DFT results

[RPBE] B at the Σ5 symmetric tilt grain boundary on the (210) plane with [001] tilt axis in fcc Ir, one solute atom per 0.83 nm² (remark: the same calculation in r2SCAN missed its lab check): segregation energy at the most stable site, relative to an interstitial site in bulk Ir (negative = favorable segregation) = -1.69 eV